Calculated properties

an independent-particle absorption spectrum (r2SCAN+D4, shifted to HSE06's gap) predicts that WSb2O6 in Fmm2 (gap: HSE06, wavelength: 589, thickness: 500) has an Abbe number V_d of 21.6. r²SCAN gives Cu3Au-type Pt3In a calculated band-gap energy of 0.00 eV. Measurements on it find a band gap of 0 eV (Cu3Au type, a metal, no gap). a study of an altermagnet's splitting in HSE06 (with r2SCAN+rVV10's k-mesh correction) predicts that CsLiMn2P2 in P4/nmm (remark: from a coarse k-mesh) has an average altermagnetic splitting ⟨ΔE⟩ from HSE06 of 0.101 eV. r2SCAN+U predicts that MoReN2F4 in Imm2 has a maximum local magnetic moment of 1.43 μB, a net magnetization of 0.00 T and an energy change from FM to the most stable non-FM ordering of -74 meV per magnetic atom. r²SCAN predicts that Be1 Fe1 Si1 in I4mm, #107 has a shear modulus G of 189.5 GPa and an elastic modulus of 440 GPa. r²SCAN gives AuCu3-type LaTl3 a volume per atom of 28.8 Å^3/atom. r²SCAN gives K2 O5 Si1 Zr1 in P4/nmm, #129 a net spin moment of 0.00 μB/atom. r2SCAN+rVV10 gives Br3 Rb1 Tl1 in P21/m, #11 a formation energy of -1.17 eV per atom. r²SCAN gives F4 K1 Tl1 in P21/m, #11 a formation energy of -2.36 eV per atom. r2SCAN+U gives Fe2Mo3O8 in P63mc a net spin moment of 0.00 μB/atom. r2SCAN+rVV10 predicts that Gd1 I6 La1 in R3, #146 has a maximum local magnetic moment of 7.01 μB, a net magnetization of 0.23 T and an energy change from FM to the most stable non-FM ordering of 0.0 meV per magnetic atom. r²SCAN gives Ba3 Mo2 Nb2 O13 in I4/mmm, #139 a formation energy of -2.78 eV per atom. GGA-PBE predicts that Ba1 Ca1 Sn1 in P-62m, #189 has a net spin moment of 0.00 μB/atom. GGA-PBE gives La1 Rh1 Si1 in P4/nmm, #129 a D_calc of 6.96 g/cm³, a decomposition energy ΔE_d (compound minus competing phases) of 24 meV/atom, an E_coh of 5.78 eV per atom and a N(E_F) of 0.58 per eV per atom. r2SCAN+D4 gives SOF2 in P212121 a calculated lowest direct bandgap of 5.77 eV. r²SCAN gives CaPtHg2 in Cmcm a net spin moment of 0.00 μB/atom.